First-principles data

## Ag3LiO2 (Ibam), +2% biaxial strain in the (001) plane, other dimensions held
PBE results
mean nearest-neighbour distance: 2.126 Å
shortest bond length from O to its first coordination sphere: 2.093 Å
distance from O to its farthest first-shell neighbor: 2.169 Å

## CuW (Pmma), on the lattice of WIr
PBEsol results
mean nearest-neighbour distance: 2.667 Å
mean bond length between the Cu site and its 12 nearest neighbours: 2.750 Å

## TiZr (Pm-3m), on the lattice of ZrRh
PBE results
mean nearest-neighbour distance: 2.853 Å
mean bond length between the Ti site and its 8 nearest neighbours: 2.853 Å

## CuCsI3 (C222_1), on the lattice of CsCuBr3
PBEsol results
mean nearest-neighbour distance: 2.865 Å
mean radius of the first coordination shell around the iodine site: 2.668 Å

## ReWS2Te2, isolated sheet
PBE results
mean nearest-neighbour distance: 2.509 Å
vertical distance between the top and bottom atoms: 3.604 Å
a-axis lattice constant: 3.305 Å
unit-cell edge length b: 5.831 Å
mean bond length between the Re site and its 6 nearest neighbours: 2.569 Å

## GeSi4C4Sn (Imm2), +3% biaxial strain in the (001) plane, other dimensions held
PBEsol results
mean nearest-neighbour distance: 2.023 Å
shortest bond length from Sn to its first coordination sphere: 2.173 Å
distance from Sn to its farthest first-shell neighbor: 2.189 Å

## ZnCs2Br4 (Pnma), +1.5% uniaxial strain along [010], other dimensions held
r²SCAN results
mean nearest-neighbour distance: 2.781 Å
shortest bond length from Zn to its first coordination sphere: 2.408 Å
distance from Zn to its farthest first-shell neighbor: 2.415 Å

## orthorhombic NiGe, +6.75% shear strain between [010] and [001]
LDA results
mean nearest-neighbour distance: 2.304 Å
shortest bond length from Ni to its first coordination sphere: 2.304 Å
distance from Ni to its farthest first-shell neighbor: 2.894 Å

## Pt4S3Se4Te (Pm), +2% biaxial strain in the (001) plane, other dimensions held
rev-vdW-DF2 results
mean nearest-neighbour distance: 2.400 Å
shortest bond length from Te to its first coordination sphere: 2.603 Å
distance from Te to its farthest first-shell neighbor: 3.366 Å

## Mo3Se5S, isolated sheet, +0.75% biaxial strain in its plane
PBE results
mean nearest-neighbour distance: 2.489 Å
vertical distance between the top and bottom atoms: 3.374 Å
shortest bond length from Mo to its first coordination sphere: 2.416 Å
distance from Mo to its farthest first-shell neighbor: 2.551 Å

## Ti2CaSrO6 (Cmcm), +2% biaxial strain in the (001) plane, other dimensions held
PBE results
mean nearest-neighbour distance: 2.109 Å
shortest bond length from O to its first coordination sphere: 1.979 Å
distance from O to its farthest first-shell neighbor: 2.021 Å

## AlInO2 (R-3m), on the lattice of AgAlO2
r²SCAN results
mean nearest-neighbour distance: 2.072 Å
mean bond length between the In site and its 12 nearest neighbours: 2.733 Å

## SnHgSe2 (R-3m), on the lattice of PbSnSe2
PBE results
mean nearest-neighbour distance: 3.060 Å
mean bond length between the Hg site and its 6 nearest neighbours: 3.089 Å

## GeSnS2Se2, isolated sheet, on the lattice of ZrSnS2Se2
PBEsol results
mean nearest-neighbour distance: 2.531 Å
vertical distance between the top and bottom atoms: 3.055 Å
mean bond length between the Ge site and its 6 nearest neighbours: 2.545 Å

## Cu3Se2 (P4mm), on the lattice of Cu3Te2
r²SCAN results
mean nearest-neighbour distance: 2.503 Å
mean radius of the first coordination shell around the selenium site: 2.638 Å

## layered Li2MnO3 (C2/m), +1.6% uniaxial strain along [010], other dimensions held
LDA results
mean nearest-neighbour distance: 1.921 Å
shortest bond length from O to its first coordination sphere: 1.878 Å
distance from O to its farthest first-shell neighbor: 2.117 Å